Computed values

Crystal & Space group & Case & Method & Remark & Cell volume per atom [Å³/atom] \\
\hline
ordered Sn0.25Si0.75 & Cmcm & (100) plane strained biaxially by -0.75% & AM05 & - & 23 \\
ZnCa2Sr3N3Cl3 & Cm & - & optB86b-vdW+U & - & 20 \\
Al2NbNi & P4/mmm & - & DFT (LDA) & - & 14 \\
LaEr2In & P4/mmm & - & DFT-PBEsol & doubtful: the run may have ended in a false, metastable or unconverged electronic or spin state & 30 \\
TiScB4 & P6/mmm & - & PET-MAD-S 1.6 (machine-learned potential) & - & 9 \\
ordered PbHf0.5Ti0.5O3 & Imm2 & - & DFT-HSE06 & - & 14 \\
Zn3Cd2CuO6 & R3 & - & DFT-r2SCAN & - & 13 \\
Al2Ga4Sb5As & C222 & - & HISS & - & 22 \\